Computed values

amorphous SiO2 with Si-CH3 at a density of 4.1 nm⁻², one impact of a neutral 25 eV H atom, incident along the normal, on a line that passes 0.98 Å from H 1.2 Å above the top and 1.54 Å from H 1.4 Å above the top, slab temperature 0 K, depth below the host's uppermost atom (above it counts as negative) / r²SCAN molecular dynamics (remark: one trajectory, not a mean; a learned potential made the glass) / kinetic energy of the slab (at 24.1 fs): 0.46 eV / kinetic energy of the slab (at 64.6 fs): 0.25 eV
reconstructed clean β-Si3N4(0001), one impact of a neutral 25 eV Br atom, normally incident, aimed 1.78 Å from N at depth 0.8 Å and 0.46 Å from Si at depth 1.9 Å, substrate temperature 0 K, depths relative to the highest substrate atom, negative above it / r²SCAN molecular dynamics (remark: one trajectory, not a mean) / kinetic energy of the slab (at 1.2 fs): 0.00 eV / kinetic energy of the slab (at 9.2 fs): 0.01 eV / kinetic energy of the slab (at 17.2 fs): 0.07 eV / kinetic energy of the slab (at 25.2 fs): 0.24 eV / kinetic energy of the slab (at 34.8 fs): 2.10 eV / kinetic energy of the slab (at 37.4 fs): 4.17 eV
hydroxylated monoclinic HfO2(-111) with 2.3 terminal OH and 2.3 bridging OH per nm², one impact of a neutral 25 eV Ar atom, incident along the normal, aimed at a point 0.1 Å from the highest Hf atom, on a line that passes 1.78 Å from O 0.7 Å below the top and 0.10 Å from Hf 1.7 Å below the top, slab at 0 K, depths below the host's highest atom, negative above it / r²SCAN molecular dynamics (remark: the total energy wasn't well conserved; one trajectory, not a mean) / kinetic energy of the slab (at 1.2 fs): 0.00 eV / kinetic energy of the slab (at 7.1 fs): 0.00 eV / kinetic energy of the slab (at 13 fs): 0.00 eV / kinetic energy of the slab (at 18.9 fs): 0.06 eV / kinetic energy of the slab (at 26.2 fs): 0.81 eV / kinetic energy of the slab (at 30.2 fs): 3.58 eV
Si(100)-(2×1):H (one H per dimer atom) after exchange of 6.8 H per nm² for Cl, one impact of a neutral 25 eV Ar atom, 0° off-normal, 0 K slab, initial line of flight 1.95 Å from Cl (1.9 Å above z = 0) and 1.23 Å from Si (2.5 Å below), depth z positive into the slab from the outermost host atom / r²SCAN molecular dynamics (remark: one trajectory, not a mean) / kinetic energy of the slab (at 1.2 fs): 0.00 eV / kinetic energy of the slab (at 7.1 fs): 0.00 eV / kinetic energy of the slab (at 13 fs): 0.01 eV / kinetic energy of the slab (at 19.1 fs): 0.08 eV / kinetic energy of the slab (at 25.5 fs): 0.73 eV / kinetic energy of the slab (at 32.3 fs): 2.37 eV